Computed values

CHGNet 0.3.0 (machine-learned potential) predicts that Nb<sub>3</sub>CuAu<sub>2</sub>Zn<sub>6</sub> (Cmmm) (ε_[010] = -1.2%, uniaxial) has an average volume per atom of 16 Å³ per atom.

DFT (PBEsol) predicts that RbBC (P6<sub>3</sub>/mmc) has a bulk modulus B of 122 GPa.